Simulation summary

clean W(110), reaction nPrCOOH → C4H7O* + O* + H* (in which further bonds part too; nPrCOOH = butanoic acid), supercell area of 1.13 nm² by rev-vdW-DF2//r2SCAN+rVV10 (remark: not checked against measurements; other bonds change too) => ΔE, separated reactants → adsorbed products, annealed surface -4.59 eV
single interstitial Cu atom in a-Na2Si2O5, +1 charge state, average over supercells by DD-PBE0 on r2SCAN geometries (remark: not checked against measurements; a learned potential made the glass; a saddle is unconfirmed; a lower path may be missing) => overall barrier to travel 10 Å from the most stable position 1.81 eV